## NbW4 (I4/mmm)
MS-B86bl results
density of states within about 0.2 eV of the Fermi energy: 0.333 states/eV per atom

## HgGaSe (P-6m2)
DFT (r2SCAN) results
remark: without LO-TO splitting
maximum zone-center phonon frequency (no LO-TO splitting): 275 cm⁻¹

## AcKSe2 (R-3m), -1% biaxial strain in the (0001) plane
PET-MAD-S 1.6 (machine-learned potential) results
total energy per atom referenced to zero strain: 1.626 meV/atom
average in-plane stress (tensile positive): -0.778 GPa

## MgZr2Rh (P4mm), ε_[110] = +1.5%, uniaxial
PET-OMAD-S (machine-learned potential) results
remark: without LO-TO splitting
maximum zone-center phonon frequency (no LO-TO splitting): 303 cm⁻¹

## ZnAlAsSe (R3m)
PBEsol+D3 results
hole effective mass (harmonic mean over directions): 0.246 m₀

## Zn2CdHgS3Se (Amm2)
hybrid DFT (HSE06) results
theoretical electronic band gap: 1.57 eV

## CS2 (Cmce), at 6 GPa
PET-OMAD-S+D3(BJ) (machine-learned potential) results
frequency of the lowest Γ-point optical mode (negative values denote imaginary frequencies): 75.04 cm⁻¹

## TiZnSb (P4/nmm)
r2SCAN+SOC results
formation energy from the elements: -0.17 eV per atom

## Sn2AsPS6 (R3)
AFQMC results
cohesive energy per atom: 3.447 eV per atom

## BeCdZn2Te4 (P-4m2)
mTASK results
hole effective mass (harmonic mean over directions): 0.296 m₀

## Mg3Pd6AgAu2 (C2/m)
r2SCAN+D3(BJ) results
formation energy from the elements: -0.52 eV per atom

## Ta3ZrW2 (P4/mmm)
HSE12 results
density of states within about 0.2 eV of the Fermi energy: 0.716 states/eV per atom